First-principles data

Compound	Space group	System	Functional	E_vac − E_VBM [eV]
CuBO₂	I-42d, no. 122	(110)-oriented surface, 6.1 Å thick film	hybrid DFT (HSE06)	6.11